First-principles data

Nb substituting for Ta in TaNi9Sb2 in P4/mmm (1 in 4) was studied in SOGGA, where its mean density of states in a window of roughly ±0.4 eV centred on EF equals 0.664 states/eV per atom.
Measurements on undoped CuAlSe2 (chalcopyrite, I-42d) find a band gap of 2.7 eV (298 K). A tellurium atom occupying a copper lattice site (Te_Cu) in chalcopyrite copper aluminium diselenide (1 in 8) was studied in DFT-HSE06 (remark: doubtful: a hybrid seldom loses a moment, so this one has probably kept a false state from its start), where its calculated largest spacing between adjacent energy levels near the Fermi level equals 1.014 eV, its calculated HOMO-LUMO energy gap ΔEHL equals 0.000 eV, its total spin moment ms of the cell equals 0.000 μB and its max. atomic spin moment ms equals 0.000 μB.
the PdRb₂H₂ (001) surface in #139 (12.7 Å film) was studied in DFT-PBEsol, where its surface energy per unit area equals 0.09 J m⁻².
A neutral vacancy on the yttrium sublattice (V_Y) in InScYN₃ in #129 (48-atom cell, from the pure elements) was studied in vdW-DF3-opt1 (remark: doubtful: it includes the strain energy of another functional's geometry), where its E_f equals 9.07 eV.
Within DFT-r2SCAN, a silver atom occupying a gold lattice site (Ag_Au) (14-fold site) in Zn₄Au₈Ba in #12 (1 in 16) is found to have a mean density of states in a window of roughly ±0.4 eV centred on EF of 0.286 states/eV per atom.
Cd4At7Cl in P1 was studied in WC, where its electron effective mass equals 0.18 m₀.
A (110) film of BAs (about 12 Å thick, with P for the outermost As) was studied in DFT-PBEsol, where its mean density of states in a window of roughly ±0.2 eV centred on EF equals 0.063 states/eV per atom.
Within TM, a tungsten atom occupying a titanium lattice site (W_Ti) in Ti₆N in #12 (1 in 24) is found to have a mean density of states in a window of roughly ±0.4 eV centred on EF of 0.913 states/eV per atom.